Computed values

At the PBE+D3(BJ) level, a two-dimensional crystal of InAlO3 (2L, θ = 180°, O aligned over a deeper O atom) (remark: doubtful) shows a work function of 7.92 eV.

According to PBEsol, Zr2CN (P4/nmm) has a lattice constant a of 3.258 Å, a lattice constant c of 9.246 Å, a density of 7.054 g/cm³, a mean distance to the nearest neighbour of 2.275 Å and a mean distance from Zr to its 6 nearest neighbours of 2.307 Å.

According to PBEsol, Au3CuSn4 (P2/m) has a density of states within about 0.4 eV of the Fermi level of 0.351 states/eV per atom.

At the PBE+D3(BJ) level, a two-dimensional crystal of tungsten disulfide (bilayer, one layer rotated by 180°, S directly above S) shows an ionization potential of 5.50 eV.

At the LDA level, ZnSnO2 (P4mm, tetragonal) (superlattice period 1 + 1) (remark: doubtful: it includes the strain energy of another functional's geometry) shows a formation energy of -1.33 eV/atom.

At the MACE-MPA-0 (machine-learned potential) level, MoRu2Co (P-6m2) shows a formation energy of 0.11 eV/atom.

At the PBE level, MoWN2 (P3m1) (2 + 2 superlattice) (remark: doubtful: it includes the strain energy of another functional's geometry) shows a formation energy of -0.30 eV/atom.

According to MACE-MPA-0 (machine-learned potential), Sr2TaSnO6 (P4/mmm, tetragonal) has a formation energy of -2.68 eV/atom.

According to rSCAN, a two-dimensional crystal of zirconium disulfide has an electron affinity of 5.37 eV.

At the LDA level, K4BrClI2 (P21/m) (2 + 2 superlattice) shows a hole mass (harmonic mean over directions) of 0.977 m_e.

At the PBE+D3(BJ) level, a two-dimensional crystal of bismuth telluride (bilayer, one layer rotated by 180°, Te directly above Bi) shows a lattice constant a of 4.345 Å, a mean distance to the nearest neighbour of 3.092 Å, a height between the outermost atoms of 17.92 Å and a spacing of the two layers' centres of 10.35 Å.

At the rev-vdW-DF2 level, TiMoSe4 (P-6m2) shows a formation energy of -0.84 eV/atom.

At the PBEsol level, Mg4S2TeSe (R3m, rhombohedral) (superlattice period 2 + 2) shows a hole mass (harmonic mean over directions) of 0.461 m_e.

At the PBE+D3(BJ) level, a sheet of InSe (two layers, parallel, Se over a hollow) shows an electron affinity of 4.60 eV.

According to vdW-DF-C09, a two-dimensional crystal of MoSSe has a calculated smallest direct gap of 1.682 eV.

At the MACE-MPA-0+D3(BJ) (machine-learned potential) level, In2AlGaAsSb3 (Pm) (2 + 2 superlattice) shows an elastic Debye temperature of 213.9 K.

At the SevenNet-l3i5 (machine-learned potential) level, Rb2NaAuO (P4/mmm, tetragonal) shows a formation energy of -0.74 eV/atom.

At the rSCAN level, Co2GeSi (Pmn2_1, orthorhombic) shows a density of states within about 0.4 eV of the Fermi level of 0.346 states/eV per atom, a spin polarisation near the Fermi level of -17.21 % and a largest spin moment on one atom of 0.625 μB.

According to LDA, a two-dimensional crystal of WSSe (double layer, 180° relative rotation, S facing a hollow of the other layer) (remark: doubtful) has an ionization potential of 4.64 eV.

According to PBE+D3(BJ), a two-dimensional crystal of gallium telluride (2L, θ = 0°, Te-over-hollow registry) has a lattice constant a of 4.076 Å, a mean distance to the nearest neighbour of 2.564 Å, a height between the outermost atoms of 13.32 Å and a spacing of the two layers' centres of 8.307 Å.

According to PET-OMAD-S (machine-learned potential), CsLuScCAs (P4mm, tetragonal) (superlattice period 1 + 1) has a formation energy of -0.38 eV/atom.

According to HSE06@PBE, a sheet of In2SeS (two layers, parallel, Se over a hollow) (remark: doubtful) has an ionization potential of 6.45 eV.

According to PBEsol+D3(BJ), Al3P2As (Cm) (remark: doubtful) has an electron effective mass of 0.32 m_e.

According to optB86b-vdW, a sheet of InTe has an ionization potential of 5.62 eV.